First-principles data

Formula, Space group, Functional, D_calc [g cm⁻³], Energy above the convex hull of competing phases [meV/atom], Cohesive energy Ec [eV atom⁻¹]
ZnI3Br, "I4122, #98", PBE, 1.08, 7, 1.74
GdXeBr3, "I4132, #214", r2SCAN+rVV10, 4.45, 26, 3.45